Calculated properties

Task: estimate the r2SCAN meta-GGA result for the (010) surface of Ca8Mg2In [Imm2] (8.8 Å film).
Answer: surface energy σ 0.54 J m⁻²

Task: estimate the r2SCAN meta-GGA result for Se8 Si3 Sn1 [C2] (remark: doubtful).
Answer: average electron effective mass 0.43 mₑ

Q: What does HSE06+D3 give for a sheet of Pt3SeS5 [Cm] (2 layers) (remark: doubtful)?
A: The IP is 5.93 eV.

Task: estimate the DFT (PBEsol) result for the neutral v_{Ga} defect in C1 Cr3 Ga1 [Cmcm] (supercell size: 30 atoms) (remark: doubtful).
Answer: mean outward displacement of first-shell atoms from the defect site -0.070 Å and maximum atomic displacement in the host lattice 0.204 Å